{"compound": "atom of hydrogen bound to the aluminum-terminated (110) face of Al3Ta already covered with 15.8 tantalum atoms per square nanometer", "system": "periodic surface cell of 1.4 square nanometres", "method": "rev-vdW-DF2", "nearest-neighbour H_ads–Ta_surf distance [angstrom]": 1.97}
{"compound": "amorphous Ga-Zn-O with Ga:Zn = 1:1", "system": "O atom (neighbours Ga at 1.81 Å (which has 4 O), Zn at 1.93 Å (4 O), Zn at 1.98 Å (5 O); 3.11 Å from the defect) at an O vacancy holding one H (charge -1; as H on metal; the missing O was bonded to 2 Ga and 1 Zn; nearest metals Zn at 1.7 Å, Ga at 1.9 Å, Zn at 2.5 Å, Zn at 3.0 Å and Ga at 3.1 Å)", "method": "r2SCAN", "remark": "such values missed their lab check; a learned potential made the glass; metals trap two of the electrons; includes a lasting rearrangement of the glass", "NQCC C_Q for ¹⁷O [MHz]": 4.19, "electric-field-gradient (EFG) asymmetry η": 0.45}
{"compound": "PtF3* → PtF2* + F* on Pt(111)", "method": "RPBE//rev-vdW-DF2", "remark": "this method puts whole depositions too far uphill", "reaction energy at infinite separation of the adsorbed species [eV]": 0.42}
{"compound": "bixbyite Y2O3", "system": "point defect Co_Y, Y site type: 6 × O at mean 2.28 Å, spin polarization 6 μB at q = +2 and 5 μB at q = +1, metastable minimum used for q = +1", "method": "HSE06", "remark": "the same atoms are lower as another defect; the spin is unsure", "(+2/+1) thermodynamic transition level above the valence band edge [eV]": 0.65, "(+2/+1) thermodynamic transition level below the conduction band edge [eV]": 5.01}
{"compound": "solid Ni(hfac)2(MeCN)2", "system": "molecular crystal, space group Cmce, 2 formula units per primitive cell", "method": "rev-vdW-DF2", "remark": "this method missed its lab check on differences between like compounds; this functional's sublimation energies depend on the pseudopotentials", "sublimation energy at 0 K without ZPE [kJ mol⁻¹]": 173.0, "sublimation enthalpy at 298 K, estimated as the static lattice energy magnitude minus 2RT [kJ mol⁻¹]": 168.0, "ΔE (crystal → unrelaxed gas-phase molecules) [kJ mol⁻¹]": 179.0, "energy change on relaxing an isolated molecule from its crystal geometry [kJ mol⁻¹]": -6.1}
{"compound": "clean W(110)", "system": "C atom (in CO; bonded to O, and to 3 W of the surface) of the adsorbed product of the step Ni(CO)4 → Ni(CO)3* + CO*, adsorbate coverage of 0.88 per nm²", "method": "PBEsol ΔSCF on r²SCAN+rVV10 geometries", "remark": "not checked against measurements; the product may have lower forms", "C 1s BE shift (adsorbate-free surface WF added, ref. C bound to O and Ni in Ni(CO)4 gas) [eV]": -4.08}
{"compound": "reaction Ir(acac)3* → Ir(CH3C(O)CC(CH3)O)(acac)2* + H* on Ir(211) precovered with 5.5 CO per nm²", "system": "1.82 nm² cell, acac: acetylacetonate", "method": "r²SCAN+rVV10//rev-vdW-DF2", "remark": "the same calculation in rev-vdW-DF2 missed its lab check on clean surfaces' barriers", "energy barrier for the surface reaction from the adsorbed initial state [eV]": 0.38, "transition-state destabilization relative to the clean surface, both energies referenced to the gas (positive = less stable) [eV]": 1.14}
{"compound": "Si-site vacancy close to the SiO2/4H-SiC interface, model 3 with SiO2 on both polar faces", "system": "depth 3.2 Å in 4H-SiC from interface 1, Si-face (0001) 4H-SiC/SiO2, 4-fold C-coordinated site", "method": "HISS", "remark": "one site in one model; the same calculation in HSE06 missed its lab check", "U_eff (q = -2) [eV]": 0.70, "U_eff (q = -3) [eV]": 0.59}